Q: What does PBE0@PBE give for BaMgC2O6 (R-3c)?
A: The calculated band gap is 7.3 eV.

Q: What does DFT (PBEsol) give for KAgBr2 (P-3m1)?
A: The lattice constant a is 4.236 Å, the lattice constant c is 7.234 Å, the density is 4.532 g/cm³, the mean distance to the nearest neighbour is 2.961 Å, the shortest distance from K to its first shell of neighbours is 3.231 Å and the longest distance from K to its first shell of neighbours is 3.617 Å.

Q: What does DFT (PBE) give for MnFePt (Fmm2) (under uniaxial strain of -4.5% in the [001] direction, other dimensions fixed) (remark: doubtful)?
A: The energy relative to the unstrained cell is 22.00 meV/atom.

Task: estimate the GFN1-xTB (tight binding) result for GeSi3 (P-6m2) (+0.75% (11-20) biaxial strain).
Answer: calculated band gap 0.2 eV

Task: estimate the PET-OMat-S+D3(BJ) (machine-learned potential) result for monoclinic zinc tungstate (+2% (100) biaxial strain).
Answer: energy relative to the unstrained cell 6.660 meV/atom and mean in-plane stress, positive in tension 4.703 GPa

Task: estimate the DFT (PBEsol) result for MgCd2Mn3Te6 (P4/mmm).
Answer: volume 25 Å³ per atom

Task: estimate the DFT (PBEsol) result for InAlN2 (P3m1).
Answer: lattice constant a 3.312 Å, lattice constant c 10.84 Å, density 5.477 g/cm³, mean distance to the nearest neighbour 1.971 Å, shortest distance from N to its first shell of neighbours 1.873 Å and longest distance from N to its first shell of neighbours 2.183 Å

Task: estimate the LAK result for Mo4STe7 (P3m1) (remark: doubtful: the gap is so narrow that the bands may be crossed or inverted).
Answer: calculated smallest direct gap 0.068 eV

Q: What does DFT (PBEsol) give for elpasolite CLYC (Fm-3m) (uniaxially strained by +2% along [110]) (remark: without LO-TO splitting)?
A: The highest zone-center phonon is 279 cm⁻¹.

Q: What does DFT (PBE) give for CoNiCu2 (P3m1) (-1% (0001) biaxial strain)?
A: The strain normal to the (0001) plane is 0.635 %.

Q: What does AM05 give for ThGa12 (Fm-3m)?
A: The volume is 22 Å³ per atom.

Q: What does r2SCAN meta-GGA give for CsCdAs3O6 (R3)?
A: The formation energy is -1.4 eV per atom.

Q: What does GFN1-xTB (tight binding) give for Ga2PAs (P3m1) (+1.5% shear strain between [11-20] and [1-100])?
A: The energy relative to the unstrained cell is 0.562 meV/atom and the shear stress is 0.522 GPa.

Q: What does DFT (PBEsol) give for SrYIr4C4 (F222) (at 4 GPa)?
A: The longest distance from Ir to its first shell of neighbours is 2.179 Å and the change in volume is -1.821 %.

Task: estimate the DFT (PBEsol) result for Ga3AlAs3Bi (Amm2).
Answer: volume 25 Å³ per atom

Q: What does r²SCAN+D3(BJ) give for In6Ga2Te3Se5 (Pm)?
A: The calculated band gap is 0.6 eV.

Task: estimate the rev-vdW-DF2 result for SbBN2 (Amm2) (on the lattice of AlBN2).
Answer: calculated band gap 0.0 eV

Q: What does DFT (PBEsol) give for spinel trinickel tetrasulfide (uniaxially strained by +1.5% along [111])?
A: The calculated band gap is 0.0 eV.

Q: What does DFT (PBEsol) give for Fe5Co4Pd (P4/m)?
A: The density of states within about 0.2 eV of the Fermi level is 0.950 states/eV per atom, the spin polarisation near the Fermi level is -69.96 % and the largest spin moment on one atom is 2.738 μB.

Task: estimate the DFT (PBEsol) result for orthorhombic barium orthosilicate.
Answer: longest distance from Ba to its first shell of neighbours 2.843 Å

Q: What does PET-MAD-S 1.6 (machine-learned potential) give for Zr2MoCN2 (P3m1)?
A: The volume is 12 Å³ per atom.

Q: What does CHGNet 0.3.0 (machine-learned potential) give for HfZrTi2O8 (C2/m) (uniaxially strained by -1.5% along [001])?
A: The volume is 12 Å³ per atom.

Q: What does r²SCAN+D4 give for sulfur (S) (P3121) (+2.25% (0001) biaxial strain)?
A: The energy relative to the unstrained cell is 0.993 meV/atom and the mean in-plane stress, positive in tension is 0.341 GPa.

Q: What does DFT (PBEsol) give for Li4BaN2 (I41/amd)?
A: The volume is 15 Å³ per atom.